orthorhombic Al2Au5Zn (#65)
functional: rSCAN
DOS within ~0.2 eV of EF: 0.190 states/eV per atom

orthorhombic B4Ti3 (#71)
functional: PBEsol
DOS within ~0.2 eV of EF: 0.349 states/eV per atom

orthorhombic Al2La3 (#71), cell parameters taken from La3In2
functional: r2SCAN
DOS within ~0.2 eV of EF: 0.794 states/eV per atom
direction-averaged Drude plasma frequency: 2.782 eV
bulk resistivity × MFP, directional mean: 24.52 10⁻¹⁶ Ω m²

cubic AuHfNiZn (#216)
functional: PBEsol
DOS within ~0.2 eV of EF: 0.602 states/eV per atom
mean Fermi velocity ⟨vF⟩: 5.123 10⁵ m/s

WP2 (Cmc21), +2% biaxial strain in the (100) plane, other dimensions held
functional: MS2
DOS within ~0.2 eV of EF: 0.175 states/eV per atom

Hf2CS (R-3m)
functional: PBEsol+SOC
DOS within ~0.2 eV of EF: 0.319 states/eV per atom
mean Fermi velocity ⟨vF⟩: 4.063 10⁵ m/s

L12 Cu3Pt, under biaxial strain of +2.4% in the (001) plane
functional: PBEsol
DOS within ~0.2 eV of EF: 0.451 states/eV per atom
mean Fermi velocity ⟨vF⟩: 5.847 10⁵ m/s
total energy per atom referenced to zero strain: 6.142 meV/atom
direction-averaged in-plane stress σip (positive for tension): 3.235 GPa

monoclinic AgF5Fr (#12), under biaxial strain of +1% in the (010) plane
functional: HSE06
DOS within ~0.2 eV of EF: 0.060 states/eV per atom

MoAl2 (Cmmm)
functional: HSE06
DOS within ~0.2 eV of EF: 0.431 states/eV per atom
Hill shear modulus: 92.46 GPa
Hill Young's modulus EH: 231.1 GPa
polycrystalline Poisson's ratio ν (Hill average): 0.250
speed of sound (longitudinal, polycrystalline): 7.073 km s⁻¹
S-wave velocity of the polycrystalline material: 4.084 km s⁻¹

tetragonal AlHfIn2 (#119)
functional: r2SCAN+SOC
DOS within ~0.2 eV of EF: 0.310 states/eV per atom
mean Fermi velocity ⟨vF⟩: 7.151 10⁵ m/s

tetragonal AgAl5Ti4 (#123), cell parameters taken from Ni4AgAl5
functional: HSE06
DOS within ~0.2 eV of EF: 0.440 states/eV per atom

monoclinic AgAuS2 (#12), +2% strain along [100], no Poisson relaxation
functional: r2SCAN
DOS within ~0.2 eV of EF: 0.088 states/eV per atom

tetragonal Al2Mo2Ti (#127)
functional: AM05
DOS within ~0.2 eV of EF: 0.387 states/eV per atom

cubic GaMg3 (#221)
functional: LDA
DOS within ~0.2 eV of EF: 0.373 states/eV per atom
mean Fermi velocity ⟨vF⟩: 10.31 10⁵ m/s

Rh3Ag2Sb (P-3m1), +1.2% biaxial strain in the (0001) plane
functional: rMS-RPBEl
DOS within ~0.2 eV of EF: 0.918 states/eV per atom

Mg2LiAg (Fm-3m)
functional: r2SCAN
DOS within ~0.2 eV of EF: 0.322 states/eV per atom
mean Fermi velocity ⟨vF⟩: 10.87 10⁵ m/s
direction-averaged Drude plasma frequency: 7.645 eV
bulk resistivity × MFP, directional mean: 9.727 10⁻¹⁶ Ω m²

monoclinic Na2SSnTe3Zn (#8)
functional: PBEsol
DOS within ~0.2 eV of EF: 0.084 states/eV per atom

TiPtCu2 (I4/mmm)
functional: LDA
DOS within ~0.2 eV of EF: 0.673 states/eV per atom
mean Fermi velocity ⟨vF⟩: 3.121 10⁵ m/s

rhombohedral F6PdSn (#148), under biaxial strain of +1.5% in the (0001) plane
functional: r2SCAN
DOS within ~0.2 eV of EF: 0.865 states/eV per atom
total energy per atom referenced to zero strain: 0.149 meV/atom
direction-averaged in-plane stress σip (positive for tension): 0.172 GPa

cubic ordered LiMg0.5Zn0.5 (#225)
functional: r2SCAN
DOS within ~0.2 eV of EF: 0.331 states/eV per atom
mean Fermi velocity ⟨vF⟩: 10.14 10⁵ m/s
direction-averaged Drude plasma frequency: 7.521 eV
bulk resistivity × MFP, directional mean: 9.263 10⁻¹⁶ Ω m²

tetragonal AsNbSi (#129)
functional: HSE03
DOS within ~0.2 eV of EF: 0.206 states/eV per atom

cubic MoScV4 (#216)
functional: OFR2
DOS within ~0.2 eV of EF: 1.934 states/eV per atom

cubic GeLiZn (#216)
functional: r2SCAN+SOC
DOS within ~0.2 eV of EF: 0.344 states/eV per atom
mean Fermi velocity ⟨vF⟩: 11.03 10⁵ m/s

CoNi5 (P-62m)
functional: HSE06
remark: doubtful: the run may have ended in a false, metastable or unconverged electronic or spin state
DOS within ~0.2 eV of EF: 0.309 states/eV per atom
spin polarization ratio near the Fermi energy: -30.00 %
maximum site-projected spin moment: 2.294 μB